DFT results

S on O's site next to S on O's site in monoclinic HfO2 [P21/c] (in its lowest form at each charge) was studied in HSE06 (remark: the supercell may bias an open shell's anisotropy; not checked against measurements), where its rate of change of the formation energy with equibiaxial tensile strain in (001), charge -1, Fermi level at the top of the valence band equals -543 meV/% and its rate of change of formation energy with axial tensile strain, stress applied along [100] only, charge -1, electron chemical potential at the valence band maximum equals -111 meV/%.